Simulation summary

A surface Ir atom (bonded to 9 Ir, and to 2 C of the adsorbate; 1.0 Å below the adsorbate-free surface's top heavy atom) beside intact adsorbed CpH on O-covered Ir(111) (0.25 ML, fcc sites, 2×2) (adsorbate coverage of 0.98 per nm²) was studied in RPBE ΔSCF on r²SCAN+rVV10 geometries (remark: its lab check passed, but had no case like this; a bond of the surface opens), where its Ir 4f7/2 BE (vs. EF, one-point calibration to experiment) equals 60.50 eV and its Ir 4f7/2 chemical shift referenced to the substrate's own Ir 4f7/2 line equals -0.31 eV.